First-principles data

RuCo2NiSi8 [C2/m, No. 12] | r2SCAN | density of states within about 0.4 eV of the Fermi level 0.333 states/eV per atom